Computed values

1. R8 Ge (space group R-3): GGA-PBEsol density of states N(E) averaged over approximately E$_{F}$ ± 0.2 eV 0.133 states/eV per atom, energy relative to the P63/mmc phase 105.8 meV atom⁻¹
2. CdIn$_{4}$As$_{4}$S (space group R3m, #160), biaxially strained by +1.5% in the (10-10) plane: r2SCAN meta-GGA unit-cell parameter c 53.28 angstrom, ρ 5.267 g/cm3, average nearest-neighbor distance 2.614 angstrom, shortest As–X distance (X in the first shell) 2.630 angstrom, first-shell As bond distance (max.) 2.686 angstrom, perpendicular strain ε$_{⊥}$ along the (10-10) normal -1.154 %